{"formula": "interstitial H in amorphous Ga2O3", "case": "180-atom sample no. 3, Fermi level at the conduction band minimum, against ½H2", "xc": "r2SCAN", "remark": "a learned potential made the glass; the activation energy is too high, to judge by measurements", "E_f + Em (lowest formation energy, long-range migration barrier), q = +1 [eV]": 0.65}
{"formula": "additional F atom in a-Ta₇₅Si₂₅", "case": "mean value for the set of cells", "xc": "r²SCAN on a learned potential's geometries", "remark": "a learned potential made the glass; too high, as those sites weren't relaxed in DFT", "median excess energy of the other sites over the most stable one [eV]": 1.54}
{"formula": "ZB indium phosphide", "case": "O_P–Si_In pair, charge +2, Cs symmetry, local vibrational mode: the 3rd highest of 7 found about its light atoms", "xc": "r2SCAN", "remark": "the defect has a further local mode, which wasn't calculated", "harmonic wavenumber [1/cm]": 401, "harmonic wavenumber for a supercell of 64 lattice sites with single-k-point sampling [1/cm]": 400, "harmonic vibrational frequency with ¹⁸O substituted for ¹⁶O at the defect O atom [1/cm]": 398, "harmonic wavenumber for ²⁸Si → ³⁰Si isotopic substitution at the Si atom of the defect [1/cm]": 394}
{"formula": "Si(100)-(2×1), with one Cl on each dimer atom", "case": "one impact of a neutral 25 eV He atom, incident along the normal, aimed at a point 0.1 Å from the highest Si atom, on a line that passes 0.75 Å from Cl 1.9 Å above the top and 0.10 Å from Si at the top, slab at 0 K", "xc": "r2SCAN", "remark": "not checked against measurements; one trajectory, not a mean", "net energy change of the relaxed slab plus any departed species at rest, relative to the pristine slab and the free projectile [eV]": 3.91}
{"formula": "SiMe3(NHSiMe3) adsorbed on chlorinated rutile TiO2(110), with 2.6 terminal Cl and 2.6 bridging Cl per nm²", "case": "molecular adsorption, coverage 0.87 nm⁻²", "xc": "r²SCAN+rVV10", "net charge of the adsorbed species by Bader partitioning [e]": 0.09, "adsorption-induced vacuum level shift [eV]": -0.41}
{"formula": "CH₄ adsorbate on Ni₂Al₃(101̄1), Al-terminated", "xc": "rev-vdW-DF2", "intramolecular C–H bond length of the adsorbed species [Å]": 1.10}
{"formula": "Si(CH₃)₃* → Si(CH₃)₂* + CH₃* on the Al/Cu-terminated θ-CuAl₂(101) surface", "xc": "RPBE//rev-vdW-DF2", "remark": "not checked against measurements", "reaction energy E_rxn, non-interacting separate adsorbates [eV]": 0.32}
{"formula": "2H-aluminum nitride", "case": "S_N–S_N pair, charge -1, spin 1/2, about Cs symmetry, nucleus: S with 4 Al at 2.21 to 2.37 Å, part of the defect, 3.35 Å from the atom with the most spin", "xc": "DD-PBE0 on HSE06 geometries", "remark": "the isotropic part lacks core polarization", "A_iso(³³S) [MHz]": 0.55, "dipolar part T of the ³³S hyperfine tensor (A∥ = A_iso + 2T) [MHz]": 0.07}
{"formula": "NbAl3", "sg": "I4/mmm", "case": "Ca migration by the vacancy mechanism, on Al's site, paired with a vacancy of Al", "xc": "r2SCAN", "remark": "not checked against measurements; activation energies built on it missed their lab check", "migration barrier within the (001) plane [eV]": 1.55, "upper-bound activation energy for migration in three dimensions [eV]": 2.17, "energy of the highest solute–vacancy exchange transition state above the lowest-energy solute–vacancy pair [eV]": 1.55}
{"formula": "interstitial Ga in amorphous Ta₅₀Si₂₀N₃₀", "case": "starting positions at the largest voids, after relaxation, mean over sites", "xc": "r2SCAN", "remark": "not checked against measurements; a learned potential made the glass", "solution energy relative to bulk Ga [eV]": 0.86}
{"formula": "diffusion of the Al self-interstitial along the (10-14) twin boundary in corundum Al2O3", "case": "charge state +3", "xc": "r2SCAN", "remark": "this method missed its lab check; no finite-size charge correction; the two grains differ in potential", "Em along [1̄21̄0] [eV]": 2.35, "Em along [2̄021] [eV]": 2.02, "lowest-direction migration energy relative to bulk [eV]": 0.61}
{"formula": "amorphous multicomponent oxide with In, Ga and Zn cations in a mole ratio of 1:4:1", "case": "Zn atom (bonded to 4 O; 3.67 Å from the defect) at an O vacancy (charge +2; the missing O was bonded to 2 In and 1 Ga; nearest metals In at 2.3 Å, Ga at 2.7 Å, In at 2.8 Å, Ga at 3.1 Å and Ga at 3.3 Å)", "xc": "LAK on r²SCAN geometries", "remark": "such values missed their lab check; a learned potential made the glass", "electric quadrupole interaction constant C_Q(⁶⁷Zn) [MHz]": 27.9}
{"formula": "amorphous multicomponent oxide with In, Ga and Zn cations in a mole ratio of 2:3:1", "case": "O atom (neighbours Ga at 1.81 Å (which has 4 O), Zn at 1.90 Å (4 O), Zn at 2.00 Å (3 O); 3.02 Å from the defect) at an O vacancy (charge 0; the missing O was bonded to 2 In, 1 Ga and 1 Zn; nearest metals Zn at 1.4 Å, In at 1.8 Å, In at 2.3 Å, Ga at 2.7 Å and Ga at 3.8 Å)", "xc": "r²SCAN ΔSCF", "remark": "not checked against measurements; a learned potential made the glass", "XPS chemical shift ΔEb of the O 1s level relative to its mean in the defect-free film [eV]": -0.29}
{"formula": "low-cristobalite SiO₂(101) (single-silanol coverage: 4.9 nm⁻²)", "case": "band of the bend of OH bonded to Si (mixed with the Si-O stretch of OH bonded to Si; motion of the slab's own bonds; the 2nd highest in wavenumber of 3 such; one mode per cell) at the reacting site after the step Hf-O-H* + ZnEt2 → Hf-O-ZnEt* + C2H6 (earlier: HfCl4 binds at O-H and loses Cl as HCl, then H2O replaces the grafted group's Cl with OH, releasing HCl (three times)), 1.6 nm² per periodic cell", "xc": "rev-vdW-DF2", "remark": "not checked against measurements; the product may have lower forms", "IR intensity per cell from the dynamic dipole normal to the surface [km/mol]": 86}
{"formula": "HfAl₂O₅ with an amorphous structure", "case": "one N2 molecule, at one cell's bottleneck, in a ring of 3 Al, 2 Hf and 5 O atoms, centred 1.62 Å from the nearest atom of the undisturbed glass, closest contact N to O 2.20 Å", "xc": "PBE0-D3(BJ) on r²SCAN+rVV10 geometries", "remark": "not checked against measurements; a learned potential made the glass; bonds of the glass change; for the intact gas, which may also react with the glass", "permeation energy barrier ΔE_perm (top of the easiest pathway through the glass, with the free gas as zero) [eV]": 4.60, "diffusion barrier (highest point on the lowest-barrier path through the glass, relative to the lowest-energy site) [eV]": 3.63}
{"formula": "HfZrO4", "sg": "Pc", "case": "F on O's site next to Ta on Hf's site, polar orthorhombic phase, Hf and Zr in alternate (001) planes, charge -1, spin 1/2, on the O site with 2 Hf and 2 Zr at a mean 2.19 Å, about C1 symmetry, nucleus: Hf with 7 O at 2.09 to 2.29 Å, 3.32 Å from the atom with the most spin", "xc": "r²SCAN on HSE06 geometries", "remark": "this charge is never the stable one", "spin density integrated over the atom's Voronoi cell [electrons]": 0.037}
{"formula": "CuAu-ordered GaAlAs2", "sg": "P-4m2", "case": "P on Al's site, an ordered alloy", "xc": "DD-RSH-CAM", "remark": "a charge may not be stable", "(-/0) level relative to the valence band maximum [eV]": 1.90, "(-/0) level's depth below the conduction band minimum [eV]": 0.11}
{"formula": "Ni/Cu(111) (single adatom, 3% biaxial tensile strain)", "xc": "PBEsol", "remark": "not checked against measurements", "adatom migration barrier for hopping in the most favourable direction [eV]": 0.058}
{"formula": "Te-site-doped CdTe (F-43m) with 2.3×10²⁰ I atoms per cm³ (1.56% of that sublattice)", "case": "neutral dopants in a periodic supercell, undoped r2SCAN+rVV10 lattice parameters", "xc": "r2SCAN", "remark": "the same calculation in HSE06 missed its lab check", "spin–orbit coupling (SOC) correction to the optical mass for rigid-band filling of the pure host to the same electron density [%]": 1}
{"formula": "monoclinic IGZO (InGaZnO₄)", "sg": "P2/m", "case": "N_O–Sn_In pair, ordered cation sublattice, In site [6 O, avg. 2.19 Å] and O site [1 Ga + 3 In, avg. 2.15 Å], net moment 1 μB (charge +1) and 0 μB (charge 0)", "xc": "r2SCAN", "remark": "the pair isn't bound at some charges; such energies were too low in their lab check", "vertical transition energy for radiative electron capture, initial charge state +1 [eV]": 0.77, "vertical photoionisation energy for hole release from charge state +1 [eV]": 1.02}
{"formula": "gas-phase proton-transfer reaction WO(NH₂)₂Cl₂ + NH₃ → WO(NH₂)₃Cl + HCl", "xc": "ωB97X-D3(BJ)", "interatomic distance R(W-N) of the newly created bond in the first product [Å]": 1.94, "Mayer bond order of the first product's new tungsten–nitrogen bond": 1.21, "Hirshfeld charge of W in the first product [e]": 0.76, "interatomic distance R(H-Cl) of the newly created bond in the second product [Å]": 1.28, "Mayer bond order (MBO) of the newly formed H–Cl bond in the second product": 0.99}
{"formula": "Gd-doped polar orthorhombic Hf₀.₅Zr₀.₅O₂ (Pca2₁) with Gd on 6.25% of cation sites and charge-compensating vacancies on 1.56% of O sites", "case": "film constrained in plane to the (001) net of the polar phase, biaxially strained by +2%, own lowest-energy orientation, alloy modeled by one Hf₁₅Zr₁₅Gd₂O₆₃ SQS", "xc": "LDA", "remark": "not checked against measurements", "total energy difference with respect to the Pca2_1 ferroelectric film [meV per formula unit]": -13.3}
{"formula": "amorphous In-Zn oxide (In:Zn = 1:1)", "case": "H atom (of a hydroxyl; nearest O at 0.971 and 2.40 Å; its O has In at 2.08 Å (which has 5 O), In at 2.29 Å (6 O), In at 2.44 Å (6 O)) at interstitial H (charge -1; as a hydroxyl; nearest metals In at 2.6 Å, In at 2.7 Å, In at 3.2 Å, In at 3.2 Å and In at 3.4 Å)", "xc": "LAK on r²SCAN geometries", "remark": "such values missed their lab check, which had only other elements; a learned potential made the glass; it may ionize in a larger cell; metals trap two of the electrons, and in HSE06 such forms are almost never as stable as charge +1", "²H quadrupolar coupling constant (C_Q) [MHz]": 0.285, "electric field gradient asymmetry parameter": 0.02}
{"formula": "(0001) surface of β-Si₃N₄ terminated by NH₂ (6.0 nm⁻²) and NH (6.0 nm⁻²)", "case": "etch step (*N)2(*NH)Sn(NH2) + HCl(g) → (*N)2(*NH)SnCl + NH3(g) (HCl replacing NH2; Sn in place of the reacting Si atom), A_cell = 1.50 nm²", "xc": "RPBE//r²SCAN+rVV10", "remark": "r2SCAN+rVV10 missed its lab check on barriers; a higher saddle may lie on the way; the saddle covers only a later part of the step", "activation energy relative to the start of the reaction path [eV]": 0.13, "saddle-point energy relative to the separated-reactant asymptote [eV]": -0.32}
{"formula": "BAs (F-43m) with 6.25% of the B atoms replaced by Zn (2.3×10²¹ cm⁻³)", "case": "periodically doped with neutral impurities, r2SCAN cell parameters from before doping, excluding SOC", "xc": "TASK on r²SCAN geometries", "remark": "the same calculation in HSE06 missed its lab check", "computed change in Eg with doping (host-like valence edge to host-like conduction edge) [eV]": -0.227}
{"formula": "Ni_3/m-HfO₂(1̄11) with 2.3 terminal OH/nm² and 2.3 bridging OH/nm²", "case": "lowest total energy among the structures sampled, no cluster-surface reaction", "xc": "rev-vdW-DF2", "remark": "the same calculation in r2SCAN+rVV10 missed its lab check; rests on an intact structure that is metastable against reacting with the surface", "energy released per atom when isolated adatoms aggregate into the cluster (positive if exothermic) [eV]": 0.02, "energy to remove one atom from the cluster as an isolated adatom [eV]": 0.56, "formation energy per atom relative to the bulk metal [eV]": 1.87}
{"formula": "atomic I adsorbed on Si-terminated tetragonal WSi2(112) precovered with 4.0 N(CH3)2 per nm²", "case": "1.24 nm² cell", "xc": "rev-vdW-DF2", "remark": "this method missed its lab check on clean surfaces", "E_ads (negative if bound) [eV]": -2.54, "shift in adsorption energy vs. the clean surface (positive if weaker) [eV]": 0.21}
{"formula": "amorphous In-Zn oxide (In:Zn = 2:1)", "case": "Zn atom (bonded to 4 O at 1.87 to 2.19 Å), defect-free, quenched sample 3", "xc": "LAK on r²SCAN geometries", "remark": "such values missed their lab check; a learned potential made the glass", "electric quadrupole interaction constant C_Q(⁶⁷Zn) [MHz]": 35.6}
{"formula": "cubic magnesium aluminate (MgAl₂O₄)", "sg": "Fd3̄m", "case": "spinel lattice, stretched along [110], with transverse and shear stresses relaxed", "xc": "r2SCAN", "remark": "on a k-mesh that may miss the band edges", "computed energy gap Eg at tensile strain ε = 12.5% [eV]": 5.29, "computed energy gap Eg at tensile strain ε = 15% [eV]": 5.22}
{"formula": "free-standing (101) slab of tetragonal (P42/nmc) ZrO₂ with 6 cation layers", "case": "indexed on a 3.6 × 3.6 × 5.2 Å cell, with 2 H2O taken up on each face, doped with 2 La for Zr and 1 O vacancy per 45 Å² cell, dopants in the second cation layer", "xc": "PBEsol on r²SCAN+rVV10 geometries", "remark": "not checked against measurements; includes a lasting rearrangement of the host", "energy to incorporate lanthanum from hexagonal La₂O₃ while expelling monoclinic ZrO₂ [eV per La]": -0.328}
{"formula": "hexagonal lanthanum oxide", "sg": "P3̄m1", "case": "Hf_La–V_O pair, charge +1, on the O site with 6 La at 2.73 Å, atom: Hf with 5 O at 2.04 to 2.20 Å, part of the defect", "xc": "r²SCAN ΔSCF", "remark": "such values missed their lab check, which had only other elements; the frozen core may make Hf's shifts 10 to 20% too large; less sure, as charge may have moved towards the hole", "Hf 4f BE shift referenced to the hafnium-on-lanthanum defect with charge +1 [eV]": -0.53, "core-hole screening contribution to the Hf 4f binding-energy shift with respect to substitutional Hf_La with charge +1 [eV]": -0.53}
{"formula": "atomic N adsorbed on TiN(111), with a full layer of F in the places of the next N", "case": "1.08 adsorbates per nm²", "xc": "r²SCAN+rVV10", "remark": "not checked against measurements; an idealized termination; a bond of the surface opens", "adsorption energy E_ads (negative = exothermic) [eV]": -5.28, "E_ads (vs. ½ N₂) [eV]": -0.49}